Calculated properties

According to scalar-relativistic r2SCAN, an isolated pair of neutral Se and I atoms (lowest electronic state found, relative to the separate atoms) (remark: not checked against measurements) has a pair potential V(r) at r = 0.3 Å of 10599.1 eV, a pair potential V(r) at r = 0.35 Å of 7213.3 eV, a pair potential V(r) at r = 0.4 Å of 5044.3 eV, a pair potential V(r) at r = 0.45 Å of 3554.5 eV, a pair potential V(r) at r = 0.5 Å of 2587.4 eV and a pair potential V(r) at r = 0.6 Å of 1477.5 eV. At the scalar-relativistic Hartree-Fock level, an isolated pair of neutral Se and Cs atoms (lowest electronic state found, relative to the separate atoms) (remark: not checked against measurements) shows a pair potential V(r) at r = 0.7 Å of 929.4 eV, a pair potential V(r) at r = 0.8 Å of 567.6 eV, a pair potential V(r) at r = 0.9 Å of 358.3 eV, a pair potential V(r) at r = 1 Å of 236.5 eV, a pair potential V(r) at r = 1.1 Å of 161.4 eV and a pair potential V(r) at r = 1.2 Å of 112.0 eV. According to scalar-relativistic LDA, a two-atom system of uncharged N and Ga in free space (lowest electronic state found, relative to the separated-atom limit) (remark: not checked against measurements) has a pair potential V(r) at r = 0.9 Å of 46.83 eV, a pair potential V(r) at r = 1 Å of 27.02 eV, a pair potential V(r) at r = 1.1 Å of 14.53 eV, a pair potential V(r) at r = 1.2 Å of 6.795 eV, a pair potential V(r) at r = 1.3 Å of 2.163 eV and a pair potential V(r) at r = 1.4 Å of -0.459 eV. According to scalar-relativistic Hartree-Fock, a two-atom system of uncharged Rb and Y in free space (lowest electronic state found, relative to the separated-atom limit) (remark: not checked against measurements) has a pair potential V(r) at r = 0.7 Å of 725.2 eV, a pair potential V(r) at r = 0.8 Å of 462.9 eV, a pair potential V(r) at r = 0.9 Å of 308.4 eV, a pair potential V(r) at r = 1 Å of 210.2 eV, a pair potential V(r) at r = 1.1 Å of 145.8 eV and a pair potential V(r) at r = 1.2 Å of 102.0 eV. At the scalar-relativistic r2SCAN level, a two-atom system of uncharged H and Kr in free space (lowest electronic state found, relative to the separated-atom limit) (remark: not checked against measurements) shows a pair potential V(r) at r = 0.05 Å of 6967.3 eV, a pair potential V(r) at r = 0.07 Å of 4367.3 eV, a pair potential V(r) at r = 0.1 Å of 2565.4 eV, a pair potential V(r) at r = 0.125 Å of 1790.6 eV, a pair potential V(r) at r = 0.15 Å of 1304.2 eV and a pair potential V(r) at r = 0.2 Å of 749.8 eV. According to scalar-relativistic ωB97M-V, an isolated neutral Pd–Pd atom pair (lowest electronic state found, relative to the separated-atom limit) (remark: not checked against measurements) has a pair potential V(r) at r = 2.4 Å of -0.229 eV. According to scalar-relativistic PBE0, a two-atom system of uncharged Al and As in free space (lowest electronic state found, relative to the separated-atom limit) (remark: not checked against measurements) has a pair potential V(r) at r = 0.2 Å of 8190.6 eV, a pair potential V(r) at r = 0.25 Å of 5136.3 eV, a pair potential V(r) at r = 0.3 Å of 3357.7 eV, a pair potential V(r) at r = 0.35 Å of 2269.6 eV, a pair potential V(r) at r = 0.4 Å of 1589.3 eV and a pair potential V(r) at r = 0.45 Å of 1152.7 eV. At the scalar-relativistic r2SCAN level, a two-atom system of uncharged Ni and Pb in free space (lowest electronic state found, relative to the separated-atom limit) (remark: not checked against measurements; lacks spin-orbit coupling, which matters here) shows a pair potential V(r) at r = 1 Å of 191.6 eV, a pair potential V(r) at r = 1.1 Å of 121.1 eV, a pair potential V(r) at r = 1.2 Å of 76.28 eV, a pair potential V(r) at r = 1.3 Å of 48.05 eV, a pair potential V(r) at r = 1.4 Å of 30.27 eV and a pair potential V(r) at r = 1.5 Å of 18.56 eV. According to scalar-relativistic Hartree-Fock, an isolated pair of neutral Mg and As atoms (lowest electronic state found, relative to the separate atoms) (remark: not checked against measurements) has a pair potential V(r) at r = 0.2 Å of 7595.9 eV, a pair potential V(r) at r = 0.25 Å of 4789.2 eV, a pair potential V(r) at r = 0.3 Å of 3138.9 eV, a pair potential V(r) at r = 0.35 Å of 2129.0 eV, a pair potential V(r) at r = 0.4 Å of 1489.4 eV and a pair potential V(r) at r = 0.45 Å of 1076.7 eV. According to scalar-relativistic ωB97M-V, a two-atom system of uncharged Cd and W in free space (lowest electronic state found, relative to the separated-atom limit) (remark: not checked against measurements) has a pair potential V(r) at r = 0.9 Å of 423.8 eV and a pair potential V(r) at r = 1 Å of 263.2 eV. According to scalar-relativistic r2SCAN, a two-atom system of uncharged Nb and Ru in free space (lowest electronic state found, relative to the separated-atom limit) (remark: not checked against measurements) has a pair potential V(r) at r = 0.7 Å of 877.5 eV, a pair potential V(r) at r = 0.8 Å of 520.1 eV, a pair potential V(r) at r = 0.9 Å of 303.4 eV, a pair potential V(r) at r = 1 Å of 177.4 eV, a pair potential V(r) at r = 1.1 Å of 104.0 eV and a pair potential V(r) at r = 1.2 Å of 60.14 eV. At the scalar-relativistic MP2 level, a two-atom system of uncharged O and I in free space (lowest electronic state found, relative to the separated-atom limit) (remark: not checked against measurements) shows a pair potential V(r) at r = 0.5 Å of 857.2 eV, a pair potential V(r) at r = 0.6 Å of 485.5 eV, a pair potential V(r) at r = 0.7 Å of 292.6 eV, a pair potential V(r) at r = 0.8 Å of 184.1 eV, a pair potential V(r) at r = 0.9 Å of 116.5 eV and a pair potential V(r) at r = 1 Å of 70.52 eV.